Calculated properties

| Formula | Space group | Case | Theory | Remark | Result |
|---|---|---|---|---|---|
| trigonal Ge₇Sn₅ | P3 | As_{Ge} center (next to 1 Ge and 3 Sn), 1 in 21 | SCAN | doubtful: it includes the strain energy of another functional's geometry | substitution energy 0.10 eV |
| rhombohedral CrCu₂S₈Ti₃ | R3̄m | Te_{S} center (next to 1 Cu and 3 Ti), 1 in 16 | SOGGA11 | not the ground state | density of states within about 0.4 eV of the Fermi energy 0.458 states/eV per atom; maximum spin magnetic moment on a single atom 2.717 μB |
| orthorhombic Ir₂MoTi₃ (100) | Cmmm | 6.5 Å film | GGA-PBEsol | - | WF 4.68 eV |
| tetragonal CuGa₃IrNi | P4mm | - | GGA-PBEsol | - | average volume per atom 12.9 A^3/atom |
| hexagonal Ga₃PdRh₂Sc₃ (101̄0) | P6̄2m | 12.4 Å film | r2SCAN meta-GGA | - | WF 3.85 eV |
| hexagonal CsH (cesium hydride) | P6₃/mmc | (101̄0) face, 7.4 Å film | HSE06 hybrid DFT | - | CBM depth below vacuum 0.43 eV |
| monoclinic Ga₃Ir₂La₂ | C2/m | - | PET-OMAD-S (machine-learned potential) | - | ΘD (elastic) 217.2 K |
| CdGeN2 | - | (010) film, about 14 Å thick (on the ordered crystal's own axes) | HISS | - | computed Eg^dir 2.971 eV |
| orthorhombic Cd₂Sr (110) | Imma | 8.5 Å film | DFT-LDA | doubtful: it includes the strain energy of another functional's geometry | surface energy 0.84 J/m² |
| orthorhombic ordered Ba₀.₂₅Sr₀.₇₅O₂ | Pmm2 | - | r2SCAN meta-GGA | - | harmonic mean of the directional hole effective masses 2.285 mₑ; median optical transition energy 9.926 eV |
| orthorhombic SrZn₃ (100) | Pmmn | 6.4 Å film | HSE06 hybrid DFT | - | WF 2.06 eV |
| orthorhombic Cu₂ZnSnS₄ (CZTS) | Pmn2₁ | Br_{S} center (site 1 of 3), 1 in 16 | GGA-PBEsol | - | total spin magnetic moment of the cell 0.926 μB; maximum spin magnetic moment on a single atom 0.133 μB |
| rhombohedral Fe₉Ti₂Y | R3̄m | neutral V_{Fe} center (6-fold site), 36-atom cell, from the pure elements | GGA-PBEsol | doubtful: it relaxed to a cell whose proportions differ from the given one's by over 8% | ΔEf 2.40 eV |
| tetragonal Ba₃O₇Rh₂ | I4/mmm | neutral V_{Ba} center (12-fold site), 24-atom cell | rMS-RPBEl | - | density of states within about 0.4 eV of the Fermi energy 0.482 states/eV per atom; near-EF spin polarization -50.39 %; total spin magnetic moment of the cell 6.154 μB; maximum spin magnetic moment on a single atom 0.800 μB |
| monoclinic Mo₃Nb₂W₆ (110) | C2/m | 13.2 Å film | HSE06 hybrid DFT | - | computed bandgap energy 0.00 eV |
| cubic NbRhRuSc | F4̄3m | neutral Ru_{Sc} center, 32-atom cell, from the pure elements | vdW-DF2 | doubtful: it includes the strain energy of another functional's geometry | ΔEf 1.37 eV |
| NiAs-type aluminum arsenide | - | Te_{As} center, 1 in 18 | HSE03 | doubtful | density of states within about 0.4 eV of the Fermi energy 0.107 states/eV per atom |
| monoclinic zinc molybdate | - | P_{Zn} center, 1 in 4 | r2SCAN+rVV10 | doubtful: it includes the strain energy of another functional's geometry | substitution energy 1.70 eV |
| hexagonal Cu₄InMn | P6₃mc | - | HSE06 hybrid DFT | - | magnetic moment per atom 0.75 μB per atom |
| triclinic Al₄Ga₄Mg₅ | P1̄ | neutral V_{Mg} center (4-fold site), 26-atom cell | r2SCAN meta-GGA | - | density of states within about 0.4 eV of the Fermi energy 0.394 states/eV per atom |
| trigonal ordered Hf₀.₈Zr₀.₂SeTe | P3m1 | neutral V_{Se} center (site 3 of 5), 45-atom cell, from the pure elements | r2SCAN+D3(BJ) | - | ΔEf 3.69 eV |
| tetragonal CuMg₄Pt | I422 | - | r2SCAN+D3(BJ)-ATM | - | average volume per atom 17.9 A^3/atom |
| orthorhombic O₈SiTiZr₂ | Cmm2 | Sb_{Ti} center, 1 in 4 | r2SCAN meta-GGA | doubtful | computed widest DOS gap near the Fermi level EF 2.048 eV |
| tetragonal NaBH4 | P42/nmc | Zn substituting for B, 1 in 8 | GGA-PBEsol | - | substitution energy 4.35 eV |
| ScGa | Cmcm | (100) surface, 7.9 Å film | HISS | - | density of states within about 0.2 eV of the Fermi energy 0.719 states/eV per atom |
| monoclinic MnN₄H₈Cl₂ (bis(hydrazine)manganese(II) chloride) | C2/m | - | HSE06 hybrid DFT | - | unit-cell parameter a 9.103 Å; b 8.293 Å; lattice constant c 4.307 Å |
| Sb2SSeTe | C2/m | sheet, 3 layers | HSE06+D3(BJ) | - | CBM depth below vacuum 4.65 eV |
| cubic Ba₂FeLaO₆ | Fm3̄m | - | B1WC | not the ground state | maximum spin magnetic moment on a single atom 2.693 μB |
| tetragonal CuGa₅Ti₄ | P4/m | - | r2SCAN+D3(BJ)-ATM | - | ΔEf -0.47 eV atom⁻¹ |
| Zr5Pt3 | P63/mcm | Nb substituting for Zr (8-fold site), 1 in 20 | HSE06 hybrid DFT | - | density of states within about 0.4 eV of the Fermi energy 0.619 states/eV per atom |
| tetragonal ordered Ta₀.₁Nb₀.₉ (101) | P4/mmm | 12.8 Å film | HSE06 hybrid DFT | - | density of states within about 0.2 eV of the Fermi energy 0.862 states/eV per atom |
| rhombohedral Co₃Fe₂ (0001) | R3̄m | 8.1 Å film | DFT-LDA | doubtful | magnetocrystalline anisotropy energy per unit film area (positive for an easy axis) 1.340 mJ/m² |